pair of neutral B and Ar atoms in vacuum, lowest-lying state found, rV(r)/(Z_1Z_2) in atomic units; scalar-relativistic r²SCAN (remark: not checked against measurements); Coulomb screening factor for atoms 0.7 Å apart: 0.0617; Coulomb screening factor for atoms 0.8 Å apart: 0.0454; Coulomb screening factor for atoms 0.9 Å apart: 0.0321; Coulomb screening factor for atoms 1 Å apart: 0.0223; Coulomb screening factor for atoms 1.1 Å apart: 0.0155; Coulomb screening factor for atoms 1.2 Å apart: 0.0109
SiO2(101) (α-cristobalite, single SiOH: 4.9 nm⁻²), C atom (in CHCl2HfO2; bonded to H and 2 O) of the adsorbed product of the step O-HfCl3* + HCOOH → O-HfCl2(O2CH)* + HCl (earlier: HfCl4 binds at O-H and loses Cl as HCl), surface coverage 0.61 nm⁻²; r²SCAN ΔSCF on r²SCAN+rVV10 geometries (remark: its lab check passed, but had no case like this; the product may have lower forms; less sure, as electrons probably drifted into a level that the hole pulls down); E_B(C 1s) (adsorbate-free surface E_vac = 0, calibrated to one experimental line): 295.11 eV
gas-phase reaction SiMe(OMe)3 + HF → SiF(OMe)3 + CH4; ωB97M(2)//PBE0-D3(BJ) (remark: not checked against measurements; the barrier from the reactants' complex may be much higher); single-step enthalpy of the transition state relative to separated reactants at 298 K: 139.5 kJ mol⁻¹
tungsten carbide (#187), O randomly substituted for C, defect-to-lattice-site ratio 2.9:100, corresponding to 6% of the carbon positions; DFT (PBEsol); ρ: 15.8 g/cm3; volume dilatation referred to a perfect lattice of as many sites (uncertain by no less than 0.5 percentage points): -0.1 %
m-HfO2(-111) surface with mixed hydroxylation, 2.3 bridging and 2.3 terminal OH per nm², reaction O-H* + ZnEt2 → O-ZnEt* + C2H6 (first ligand exchange), 1.31 nm² surface cell; RPBE//r²SCAN+rVV10 (remark: not checked against measurements); binding energy before reaction (negative if bound): 0.53 eV; energy of the separated products relative to the separated reactants: -0.64 eV; reaction energy at the most stable site found, from separated reactants to separated products: -0.92 eV; reaction energy from separated reactants to adsorbed products, before desorption: -0.34 eV; desorption energy of the gas-phase product: -0.29 eV
freestanding (001)-oriented tetragonal Hf0.5Zr0.5O2 (P42/nmc) thin film with a thickness of 2 cation layers, indexed on a 3.6 × 3.6 × 5.2 Å cell, Hf and Zr in alternate planes, in-plane lattice relaxed, with areas as cut, bare, held to its symmetry; PBEsol on r²SCAN+rVV10 geometries (remark: not checked against measurements); E_rel of the parent crystal (reference: bulk monoclinic P21/c): 106.7 meV per cation
pyridine adsorbed on Ir(111), with a quarter layer of O in fcc hollows (2×2), non-dissociative adsorption, θ = 0.98 nm⁻²; r²SCAN+rVV10 (remark: at best metastable, as a reacted form is lower in r2SCAN+rVV10); net atoms-in-molecules (Bader) charge on the adsorbate: 0.18 e; adsorbate-induced work-function shift, Δφ: -1.60 eV
wurtzite AlN alloyed with Li and P at 16.7% and 16.7% of the cation sites, respectively, zero external stress, random alloy modelled by one Al32Li8P8N48 SQS; DFT-LDA (remark: the gap is narrow, which makes responses unsure); static dielectric tensor component ε_11 = ε_22 at constant strain (3 ∥ c): 11.28; static dielectric constant along c at fixed strain: 12.58
[SnF2(H2O)] species in an aqueous medium, distorted trigonal pyramidal, singlet; ωB97M-V/SMD//B3LYP-D4 with no outer waters; Sn IAO atomic charge: 1.26 e; mean IAO partial charge on the F ligands: -0.71 e; net charge on the water ligand from IAO population analysis: 0.16 e; most positive IAO partial charge among the hydrogen atoms: 0.437 e
the gas-phase dissociation GeCl2(OH2) → GeCl2 + H2O; ωB97M-V//ωB97X-D3(BJ) (remark: not checked against measurements); dissociation energy at 0 K: 0.55 eV
MoO2(C2H4)F on the (110) surface of molybdenum; r²SCAN+rVV10//rev-vdW-DF2 (remark: the same calculation in rev-vdW-DF2 missed its lab check); formation energy referenced to solid Mo and gas-phase CH4, HF, H2O and H2: -2.88 eV
solid Al(C9H19N2)2Cl (C9H19N2 has SMILES CCC(=NC(C)C)[N-]C(C)C), molecular solid, C2/c, 2 f.u. per primitive cell; rev-vdW-DF2; mean Al-Cl bond length: 2.219 Å; mean Al-N bond length: 1.966 Å; closest intermolecular C···H contact: 2.75 Å; closest intermolecular Cl···H contact: 2.82 Å; shortest intermolecular d(H···H): 2.24 Å; closest intermolecular Al···C contact: 4.34 Å
cassiterite (tin dioxide), Sn vacancy, charge -1, spin 1/2, about C1 symmetry, nucleus: O with 3 Sn at 2.05 to 2.09 Å, 2.57 Å from the atom with the most spin; r²SCAN on HSE06 geometries (remark: the state is in doubt); ¹⁷O quadrupole coupling constant: 6.26 MHz; atomic spin population (Voronoi partitioning): 0.040 electrons
amorphous Ga-Zn-O with Ga:Zn = 1:1, Zn atom (neighbours O at 1.93, 1.94, 1.95 and 2.05 Å; nearest metal Zn at 2.86 Å; 5.04 Å from the defect) at an O vacancy (charge +1; the missing O was bonded to 2 Ga and 1 Zn; nearest metals Ga at 1.8 Å, Zn at 2.1 Å, Ga at 2.6 Å, Zn at 3.2 Å and Ga at 3.5 Å); r2SCAN meta-GGA (remark: not checked against measurements; a learned potential made the glass; the isotropic part lacks core polarization; this form is never the stable one in HSE06); isotropic part of the ⁶⁷Zn hyperfine interaction: 13.7 MHz; smallest-magnitude principal component of the zinc-67 hyperfine interaction: 12.1 MHz; zinc-67 principal hyperfine parameter A of intermediate magnitude: 13.1 MHz; largest-magnitude principal value of the ⁶⁷Zn hyperfine tensor: 15.9 MHz
a-SiN:H with 20 at.% H (Si44N62H26 model), one NH3 molecule, most favorable site in one cell, center to nearest glass atom 2.24 Å before insertion, shortest contact after insertion 1.83 Å for N–Si; r²SCAN on r²SCAN+rVV10 geometries (remark: not checked against measurements; the glass is a bond-switching model; bonds of the glass change; for the intact gas, which may also react with the glass); ΔE_sol (free gas → dissolved state, negative if exothermic): -0.86 eV
copper, single vacancy; DFT (PBEsol) (remark: this method missed its lab check); relaxation volume ΔV_rel: -3.9 Å³; dE_f/dε for biaxial strain in the (111) plane, tension positive: 52 meV/%; slope of defect formation energy vs. axial tensile strain, uniaxial stress in the [100] direction: 7 meV/%
gaseous Fe(CO)(NO), name: carbonyl(nitrosyl)iron; r²SCAN-D4//ωB97X-D3(BJ) (remark: not checked against measurements); vertical ionisation energy (VIE): 7.75 eV; vertical electron affinity EA_v: 1.01 eV; adiabatic EA: 1.05 eV; anion vertical electron detachment energy (VEDE): 1.69 eV
SiHF2 on the (111) surface of rhodium; rev-vdW-DF2 (remark: this method missed its lab check); reaction energy to form it from the gases HF, SiH4 and H2: -3.56 eV
aqueous cleavage of the Si-H bond of Si(OSiH3)3-H (a cluster model of silicon's native oxide) by two HF, 3 more waters included explicitly, 1 mol dm⁻³ etchant with its components already associated, proceeds associatively; PBE0-D3(BJ)/SMD//B3LYP-D4 (remark: this method missed its lab check); G_rel of the reactant complex (RC) at 25 °C, with the infinitely separated reactants set to zero: 38.6 kJ mol⁻¹; ΔG_TS1 vs. isolated reactants (Si–F bond making plus 2 H transfers, T = 25 °C): 72.7 kJ mol⁻¹; Gibbs free energy of the intermediate (adduct) relative to the separated reactants at 25 °C: 63.6 kJ mol⁻¹; G_rel of TS2 (Si-H scission, 2 H transfers, T = 25 °C, isolated reactants as zero): 91.6 kJ mol⁻¹; product-complex free energy at 25 °C, referenced to the free reactants: -46.0 kJ mol⁻¹
alpha-Al2O3 (R-3c), P on O's site, charge -1, no free-carrier scattering, 1e20 defects/cm³, averaged over directions; PBEsol (partly with r²SCAN force constants) + T-matrix and Boltzmann transport (remark: the same calculation in r2SCAN missed its lab check on dopants that give free carriers; the defect's scattering is probably a little low); phonon thermal conductivity at room temperature with defect-induced force-constant changes but no mass difference: 27.6 W/mK
Y–Ce co-doped polar o-phase HfO2 (Pca2_1) with Y on 12.5% and Ce on 6.25% of cation sites, compensated by vacancies on 3.12% of O sites, σ = 0, Hf26Y4Ce2O62 SQS (one configuration), monodomain, direction 1 = longest axis, direction 3 = +P defined from the fluorite structure; r2SCAN meta-GGA (remark: not checked against measurements; the polar phase is strongly distorted); C11: 345 GPa; C22: 404 GPa; C33: 395 GPa; C23: 133 GPa; C13: 108 GPa; C12: 127 GPa
oxygen vacancy (V_O) close to the interface between amorphous SiO2 and amorphous InGaZnO4, layer: amorphous InGaZnO4, distance from interface 1: 4.2 Å, bonded atoms: 1 Ga + 2 In; TASK (remark: one site in one model; a metastable level in HSE06; the glass itself may hold the carrier; a nearby site is lower; a lower state of another sort isn't counted; a lower structure may be missing; the same calculation in HSE06 missed its lab check); defect level (+2/+1) above E_V of a-InGaZnO4: 2.20 eV
gas-phase dissociative electron attachment e⁻ + SiMe2(OSiMe3)2 → (CH3)3SiOSi(CH3)2OSi(CH2)(CH3)2⁻ + H, parent molecule: octamethyltrisiloxane; B2GP-PLYP-D3(BJ)//ωB97X-D3(BJ) (remark: not checked against measurements); thermodynamic energy threshold E_thr at 0 K: 2.93 eV
Ti(NH2)Br adsorbed on N/Ti-terminated TiN(100); rev-vdW-DF2; minimum adsorbate–surface Ti–N distance: 1.88 Å; shortest bond between an Ti atom of the adsorbate and an Ti atom of the surface: 2.89 Å; minimum adsorbate–surface Br–Ti distance: 2.86 Å; minimum adsorbate–surface N–Ti distance: 2.24 Å; Ti–Br bond length in the adsorbate: 2.46 Å; Ti–N bond length in the adsorbate: 2.01 Å